Simulation summary

Ba4Al3Si5 (space group P-6m2); DFT (r2SCAN); mean Bader basin volume (Ba) 28.9 Å³; mean Bader basin volume (Al) 15.0 Å³; mean Bader basin volume (Si) 33.3 Å³
CaCl6HgPb (space group P-31c); r²SCAN+rVV10; mean Bader basin volume (Ca) 13.1 Å³; mean Bader basin volume (Pb) 24.5 Å³; mean Bader basin volume (Hg) 19.6 Å³; mean Bader basin volume (Cl) 32.4 Å³
F6HgIP (space group P1); r²SCAN+rVV10; mean Bader basin volume (Hg) 23.3 Å³; mean Bader basin volume (P) 2.2 Å³; mean Bader basin volume (I) 41.5 Å³; mean Bader basin volume (F) 14.2 Å³
Au6Mg5Pt (space group Immm); DFT (r2SCAN); mean Bader basin volume (Mg) 5.5 Å³; mean Bader basin volume (Pt) 21.5 Å³; mean Bader basin volume (Au) 25.9 Å³
FePt2 (space group I4/mmm); DFT (r2SCAN); mean Bader basin volume (Fe) 9.6 Å³; mean Bader basin volume (Pt) 16.8 Å³
H2SeTeY2 (space group P-3m1); DFT (r2SCAN); mean Bader basin volume (Y) 14.6 Å³; mean Bader basin volume (H) 8.2 Å³; mean Bader basin volume (Te) 34.4 Å³; mean Bader basin volume (Se) 29.2 Å³
CuP2PtSr2 (space group P-6m2); DFT (r2SCAN); mean Bader basin volume (Sr) 18.3 Å³; mean Bader basin volume (Pt) 25.5 Å³; mean Bader basin volume (Cu) 17.4 Å³; mean Bader basin volume (P) 24.5 Å³
Mg15Fe (space group P-6m2); DFT (r2SCAN); mean Bader basin volume (Mg) 17.1 Å³; mean Bader basin volume (Fe) 62.3 Å³
gamma-ZrP (Zr(H2PO4)(PO4)·2H2O); r²SCAN+rVV10; mean Bader basin volume (Zr) 10.0 Å³; mean Bader basin volume (H) 1.8 Å³; mean Bader basin volume (P) 2.8 Å³; mean Bader basin volume (O) 17.5 Å³
Cl5P4S6Ta (space group P-1); r²SCAN+rVV10; mean Bader basin volume (Ta) 11.1 Å³; mean Bader basin volume (P) 17.2 Å³; mean Bader basin volume (S) 27.3 Å³; mean Bader basin volume (Cl) 29.9 Å³
Ca2CuGa3 (space group Pmm2); DFT (r2SCAN); mean Bader basin volume (Ca) 14.1 Å³; mean Bader basin volume (Cu) 21.9 Å³; mean Bader basin volume (Ga) 25.3 Å³
NiPSr (space group P63/mmc); DFT (r2SCAN); mean Bader basin volume (Sr) 18.3 Å³; mean Bader basin volume (Ni) 17.0 Å³; mean Bader basin volume (P) 24.2 Å³
Br3HSr (space group Pna21); r²SCAN+rVV10; mean Bader basin volume (Sr) 19.5 Å³; mean Bader basin volume (H) 4.2 Å³; mean Bader basin volume (Br) 37.1 Å³
CsH4I3 (space group C2/m); r²SCAN+rVV10; mean Bader basin volume (Cs) 39.5 Å³; mean Bader basin volume (H) 10.4 Å³; mean Bader basin volume (I) 51.9 Å³
SrGe4O9 (space group P321); DFT (r2SCAN); mean Bader basin volume (Sr) 18.7 Å³; mean Bader basin volume (Ge) 7.0 Å³; mean Bader basin volume (O) 14.6 Å³
Cr2Ni3Pt3 (space group Pmmm); DFT (r2SCAN); mean Bader basin volume (Cr) 9.6 Å³; mean Bader basin volume (Ni) 11.1 Å³; mean Bader basin volume (Pt) 17.3 Å³